[LAK on r2SCAN geometries] low-density amorphous InGaZnO4 (4.75 g/cm³), O atom (bonded to 2 Ga and 1 Zn at 1.82 to 2.10 Å), melt-quench model no. 8, without defects (remark: such values missed their lab check; a learned potential made the glass): ¹⁷O C_Q = 4.65 MHz